Simulation summary

At the BEEF-vdW level, Sr5CaAs4P2 (space group Amm2) (remark: doubtful: it includes the strain energy of another functional's geometry) shows an excess enthalpy over a mechanical mixture of P-62m Ca<sub>3</sub>As<sub>2</sub>P and P-62m Sr<sub>3</sub>As<sub>2</sub>P of 5.424 meV per atom.

According to vdW-DF-cx, Sr<sub>3</sub>Ca<sub>3</sub>As<sub>4</sub>P<sub>2</sub> (space group P-62m) (remark: doubtful: it includes the strain energy of another functional's geometry) has an excess enthalpy over a mechanical mixture of P-62m Ca<sub>3</sub>As<sub>2</sub>P and P-62m Sr<sub>3</sub>As<sub>2</sub>P of 13.26 meV per atom.